First-principles data

Crystal; Space group; System; Functional; Remark; Result; experiment
Al3Au2CuHf3; P31m, #157; neutral aluminum vacancy (V_Al), periodic cell with 27 atoms; r²SCAN+SOC; -; density of states within about 0.4 eV of the Fermi energy 0.412 states/eV per atom; -
AgCuScY; -; (110)-cut slab, around 10 angstroms thick, outermost yttrium swapped out for lutetium; DFT-PBEsol; -; density of states within about 0.2 eV of the Fermi energy 0.921 states/eV per atom; -
N2SI2; P21/c; sheet, 1 layer; rev-vdW-DF2; -; hole conductivity effective mass (directional harmonic mean) 0.737 m_e; -
BaPtSiSr; -; (11-20)-cut slab, thickness ≈ 11 Å, indices referred to the ordered cell, La substituted for the outermost Ba; DFT-PBEsol; -; "⟨dNN⟩ 2.755 Å; distance between the outermost atomic planes 8.763 Å; nearest-neighbor distance between a substituted site and the rest of the film 2.917 Å"; -
HgZn2Te3; P3m1; (11-20) surface, 6.6 Å film; DFT (r2SCAN); -; conduction band minimum below the vacuum level 3.68 eV; -
BNbSe; R-3m, #166; -; r²SCAN+D3(BJ); -; "unit-cell parameter a 3.239 Å; cell parameter along the c axis 29.62 Å"; -
AuGeRhS3Se; C2/m, #12; -; hybrid DFT (HSE06); -; calculated band gap Eg 0.99 eV; -
PPdS; P213, #198; (001) slab, 8.7 Å thick layer; rMS-RPBEl; doubtful: it includes the strain energy of another functional's geometry; γ_surf 0.24 J m⁻²; -
Co2RuTa; I4/mmm, #139; neutral ruthenium vacancy (V_Ru), 32-atom cell, μi = μi(pure element); DFT-PBEsol; -; defect formation energy 2.20 eV; -
Ba3Sn2O7; I4/mmm; V substituting for Sn, 1 in 4; hybrid DFT (HSE06); doubtful: it includes the strain energy of another functional's geometry; energy of substitution -2.83 eV; -
CaLaPt4Sn2; P-6m2; In substituting for Sn, 1 in 8; optB86b-vdW; -; density of states within about 0.4 eV of the Fermi energy 0.499 states/eV per atom; -
GeInZr4; P4/mcc, #124; cadmium-for-indium substitution (Cd_In), dopant: Cd, 25%; DFT (r2SCAN); -; density of states within about 0.4 eV of the Fermi energy 0.840 states/eV per atom; -
Mg2Pd6Sc3Y; I4mm, #107; -; DFT-PBEsol; -; "aggregate compressional wave velocity VP 4.676 km s⁻¹; transverse elastic wave velocity in the polycrystal 2.226 km s⁻¹; elastic-constant Debye temperature TD 287.5 K"; -
ordered Sn0.25Ge0.75Se2; C2, #5; iodine-for-selenium substitution (I_Se) (site 4 of 4), 1/24 substitution; DFT (r2SCAN); -; "calculated largest gap near EF 1.062 eV; calculated energy separation between the highest filled and lowest empty states 0.000 eV"; -
Ga2O3; R3m, #160; -; hybrid DFT (HSE06); -; "calculated largest gap near EF 3.712 eV; calculated energy separation between the highest filled and lowest empty states 3.712 eV"; Ga2O3 (C2/m): band gap = 4.9 eV (bulk)
ordered Hf0.8Zr0.2S0.8Se1.2; Cm, #8; 2D form, 1L; HSE06+D3(BJ); doubtful: it includes the strain energy of another functional's geometry; enthalpy of formation -1.52 eV per atom; -
PbI2; Cmc21; -; rVV10; -; incompressibility 16 GPa; PbI2 (CdI2 type, P-3m1): bulk modulus = 15.44 GPa (298 K, adiabatic, Hill average from single-crystal constants, Brillouin scattering)
CGe3; -; (11-20)-cut slab, film thickness ~7 Å, {110}-oriented with respect to the parent cubic axes, Si in place of the outermost Ge; DFT-PBEsol; -; "⟨dNN⟩ 2.061 Å; distance between the outermost atomic planes 6.615 Å; nearest-neighbor distance between a substituted site and the rest of the film 2.419 Å"; -
L10 HgPt; -; (110) slab, 4.2 Å thick layer; DFT-PBEsol; -; calculated band gap Eg 0.00 eV; -
Mg2Rh; -; (110) film, about 11 Å thick, with Ti for the outermost Mg; rMS-RPBEl; -; work function Φ 4.16 eV; -
alpha-O7Si2Y2; P-1, #2; neutral oxygen vacancy (V_O) (site 10 of 14), 44-atom cell, μi = μi(pure element); hybrid DFT (HSE06); -; defect formation energy 6.01 eV; -
CoCr2; I4/mmm, #139; (101) slab, 9.4 Å thick layer; DFT (r2SCAN); -; work function Φ 4.63 eV; -
Co2GeZn; P4/mmm, #123; (110) slab, 4.0 Å thick layer; HISS; -; calculated band gap Eg 0.00 eV; -
ordered Cd0.8Zn0.2S; -; (010)-cut slab, film thickness ~10 Å, {110}-oriented with respect to the parent cubic axes; hybrid DFT (HSE06); -; IP 6.59 eV; -
LiO; P42/mnm, #136; magnesium-for-lithium substitution (Mg_Li), 1/16 substitution; LAK; -; "total magnetization of the cell 1 μ_B; largest local spin magnetic moment μ_spin 0.439 μ_B"; -
BCu2Rh4Sc2; I4/mmm, #139; carbon-for-boron substitution (C_B), 1/4 substitution; hybrid DFT (HSE06); -; density of states within about 0.4 eV of the Fermi energy 0.172 states/eV per atom; -
AgNiS4; P2/c, #13; neutral silver vacancy (V_Ag), 24-atom cell, μi = μi(pure element); DFT (r2SCAN); -; defect formation energy 0.78 eV; -
Ga2InNi2; P-3m1, #164; (0001) slab, 9.7 Å thick layer; DFT (LDA); doubtful: it includes the strain energy of another functional's geometry; γ_surf 1.60 J m⁻²; -
Fr2PdSe2; Immm, #71; arsenic-for-selenium substitution (As_Se), 1/14 substitution; r²SCAN+D3(BJ)-ATM; doubtful: it includes the strain energy of another functional's geometry; energy of substitution 1.56 eV; -
O8SrV3; C2/m, #12; (110) slab, 4.7 Å thick layer; PBEsol+DMFT; -; "largest long-lived d-shell local moment in the paramagnetic state 0.978 μ_B; max. d-shell μ_inst 1.564 μ_B"; -
CuSn2; Fm-3m, #225; (111) slab, 14.8 Å thick layer; HSEsol; doubtful: it includes the strain energy of another functional's geometry; γ_surf 0.61 J m⁻²; -
As2Ga2In5P5; Cm, #8; tin-for-gallium substitution (Sn_Ga) (next to 4 P), 1/6 substitution; r²SCAN+D3(BJ); doubtful; energy of substitution 1.10 eV; -